[RPBE//rev-vdW-DF2] reaction Rh(CH2CHCHCH2)(Cp)* → Rh(CH2CHCHCH)(Cp)* + H* on Rh(111) precovered with 7.6 CO per nm², surface cell area 1.57 nm² (remark: an adsorbate's ring lies on the surface, and has nearly left its metal; only an estimate, as no saddle converged; the reactant is unbound in this method, so this means little): reaction barrier measured from the adsorbed reactant = 0.99 eV
[optB88-vdW//rev-vdW-DF2] the reaction SiH2I2* → SiH2I* + I* on Si-terminated tetragonal MoSi2(112) precovered with 3.6 (Cp) per nm², 1.65 nm² cell (remark: the same calculation in rev-vdW-DF2 missed its lab check on clean surfaces' barriers; the layer rearranges into a higher form than its reference, and a lower one may exist; the search may have missed a lower arrangement of the layer): reaction barrier measured from the adsorbed reactant = 1.11 eV, reverse barrier height, Eb,rev, from products at infinite separation on the surface = 1.11 eV, apparent activation energy relative to the gas-phase reactant = 0.55 eV
[rev-vdW-DF2] reaction SiH2Cl2* → SiH2Cl* + Cl* on Ru/Si-terminated CsCl-type RuSi(110) with 2.1 trimethylenemethane (tmm) per nm² preadsorbed, 0.97 nm² cell, tmm: trimethylenemethane (remark: this method missed its lab check on clean surfaces' barriers; the surface itself rearranges; the layer rearranges into a higher form than its reference, and a lower one may exist; an adsorbed state may be short-lived; it may split as it lands; the barrier may be far too high, as the path may not begin at the reactant's lowest pose): reaction barrier measured from the adsorbed reactant = 0.51 eV
[rev-vdW-DF2] splitting of SiFCH3* into co-products CH3* and SiF* on the (111) face of platinum (remark: this method missed its lab check): reaction barrier measured from the adsorbed reactant = 0.54 eV
[rev-vdW-DF2] acetylacetonate deligation of adsorbed Al(acac)(CH3) to Al(CH3)* + acac* on the Mo(111) surface, acac: acetylacetonate (remark: this method missed its lab check): reaction barrier measured from the adsorbed reactant = 1.64 eV
[r2SCAN+rVV10//rev-vdW-DF2] reaction NiCp(NO)* → Ni(cyclo[CCHCHCHCH])(NO)* + H* on Al/Ni-terminated NiAl(110) precovered with 22.4 Ni per nm², surface cell area 0.94 nm² (remark: the same calculation in rev-vdW-DF2 missed its lab check on clean surfaces' barriers; the surface itself rearranges; may include the slab's own magnetism; the layer rearranges into a higher form than its reference, and a lower one may exist; an adsorbed state may be short-lived): reaction barrier measured from the adsorbed reactant = 0.95 eV
[optB88-vdW//rev-vdW-DF2] SiHCl3* → SiHCl2* + Cl* on Si-terminated PtSi(011) (b < a < c) with 5.1 F nm⁻² preadsorbed, surface cell area 1.58 nm² (remark: the same calculation in rev-vdW-DF2 missed its lab check on clean surfaces' barriers): reaction barrier measured from the adsorbed reactant = 1.74 eV, apparent activation energy relative to the gas-phase reactant = 1.26 eV
[r2SCAN+rVV10//rev-vdW-DF2] reaction Cu(hfac)2* → Cu(CF3C(O)CC(CF3)O)(hfac)* + H* on Al/Cu-terminated η2-CuAl(001) (axes b < c < a), hfac: hexafluoroacetylacetonate (remark: the same calculation in rev-vdW-DF2 missed its lab check; it probably has a faster way to split; only an estimate, as no saddle converged; further bonds break past the saddle): reaction barrier measured from the adsorbed reactant = 1.22 eV, apparent activation energy relative to the gas-phase reactant = -4.23 eV
[optB88-vdW//rev-vdW-DF2] the reaction Hf(MeCp)(NH3)* → Hf(MeCp)* + NH3* on Hf/N-terminated HfN(100) (remark: the same calculation in rev-vdW-DF2 missed its lab check): reaction barrier measured from the adsorbed reactant = 0.72 eV
[RPBE//rev-vdW-DF2] reaction Ti(N(CH3)2)CpN* → Ti(N(CH3)2)(Cp)* + N* on N/Ti-terminated TiN(100): reaction barrier measured from the adsorbed reactant = 2.78 eV
[rev-vdW-DF2] dissociation of adsorbed Ru(PF3)5 to adsorbed Ru(PF3)4 and PF3 on the Ru(0001) surface with NH preadsorbed at a coverage of 5.7 nm⁻², surface cell area 1.59 nm² (remark: this method missed its lab check on clean surfaces' barriers; only an estimate, as no saddle converged): reaction barrier measured from the adsorbed reactant = 1.04 eV, apparent activation energy relative to the gas-phase reactant = 0.46 eV
[optB88-vdW//rev-vdW-DF2] elementary step SiH3CH3* → SiH2CH3* + H* on TaSi2(10-12) (Si termination) with CH3 pre-adsorbed at 7.9 per nm², surface cell area 1.53 nm² (remark: the same calculation in rev-vdW-DF2 missed its lab check on clean surfaces' barriers; the surface itself rearranges; the layer rearranges into a lower form than its reference; an adsorbed state may be short-lived; the layer has a lower arrangement that the search missed; counts from the reactant's rearranged layer; the top may be too high, as its layer is in a higher form than the reactant's; only an estimate, as no saddle converged): reaction barrier measured from the adsorbed reactant = 0.21 eV
[r2SCAN+rVV10//rev-vdW-DF2] the reaction Co(Me-amd)2* → Co(CH3NC(CH3)NCH2)(Me-amd)* + H* on Co/Si-terminated CoSi(100) precovered with 5.1 CH3 per nm², 1.56 nm² cell, Me-amd: N,N'-dimethylacetamidinate (remark: the same calculation in rev-vdW-DF2 missed its lab check on clean surfaces' barriers; the energy of spin polarization is rev-vdW-DF2's; the slab's lower magnetic state isn't used; may be bound too weakly, as this method favours another spin): reaction barrier measured from the adsorbed reactant = 1.18 eV
[r2SCAN+rVV10//rev-vdW-DF2] *CH3Cl → *CH3 + *Cl over Cu(111) (remark: the same calculation in rev-vdW-DF2 missed its lab check): reaction barrier measured from the adsorbed reactant = 0.58 eV, apparent activation energy relative to the gas-phase reactant = 0.13 eV
[optB88-vdW//rev-vdW-DF2] reaction CO* → C* + O* on Si-terminated ZrSi2(021) (axes c < a < b) (remark: the same calculation in rev-vdW-DF2 missed its lab check): reaction barrier measured from the adsorbed reactant = 0.86 eV, apparent activation energy relative to the gas-phase reactant = -0.25 eV
[rev-vdW-DF2] bond-breaking step CH3OH* → CH3O* + hydrogen adatom on iridium (211) with a preadsorbed CH2CHCH2 density of 1.8 nm⁻², surface cell area 1.09 nm² (remark: this method missed its lab check on clean surfaces' barriers): reaction barrier measured from the adsorbed reactant = 0.43 eV, reverse barrier height, Eb,rev, from products at infinite separation on the surface = 1.21 eV, ETS(covered) − ETS(clean), both relative to the gas phase = 0.05 eV